Q: What does vdW-DF-cx give for Sn2AuSr (Cmcm) (uniaxial strain ∥ [100]: -2%)?
A: The calculated band gap is 0.00 eV.

Q: What does r²SCAN give for CaLaIrZn (Amm2)?
A: The calculated band gap is 0.00 eV.

Q: What does DFT-LDA give for ZrCsI3 (P6_3/mmc)?
A: The calculated band gap is 0.00 eV.

Q: What does DFT-LDA give for Sn3Br2I4 (P-3m1) (at a pressure of 4 GPa)?
A: The calculated band gap is 1.16 eV.

Q: What does DFT-LDA give for GaNaTe2 (Cccm)?
A: The calculated band gap is 0.38 eV.

Task: estimate the HSE result for NbZnLaPbO6 (R3).
Answer: calculated band gap 4.32 eV

Task: estimate the r²SCAN result for VHfO4 (P-42_1m) (fixed HfNbO4 cell).
Answer: calculated band gap 0.00 eV

Task: estimate the DD-RSH-CAM result for CaCdOS (P63mc).
Answer: calculated band gap 3.46 eV